Simulation summary

rVV10 gives Ca₆S₂OCl₆ in P3̄1m a mean electron mass of 0.76 m_e.
rVV10 predicts that a 2D form of ordered HfS₁.₄Se₀.₆ in Cm (2 ML) (remark: doubtful) has a mean electron mass of 0.44 m_e.
BLYP predicts that AlMg₂NaS₄ in I4̄2m has a mean electron mass of 0.28 m_e.
LDA gives Ca5ZnO6 in C2/m a mean electron mass of 0.40 m_e.
r2SCAN gives a 2D form of ScSiSe₃ in R3̄ (4 ML) a mean electron mass of 0.61 m_e.
HSE06+D3(BJ) predicts that a 2D form of Bi₅SbS₄Te₅ in Cm (1-layer slab) has a mean electron mass of 0.13 m_e.
WC gives AuAgCs₃I in C2/c (remark: doubtful) a mean electron mass of 0.68 m_e.
r2SCAN+D3(BJ) predicts that In2Ga2Se3Te in Pm has a mean electron mass of 0.12 m_e.